a (100)-oriented CoFeCaAs2 surface (I-4m2) (t_film = 3.9 Å) was studied in PW91 (remark: doubtful: it includes the strain energy of another functional's geometry), where its γ_surf equals 1.16 J/m2.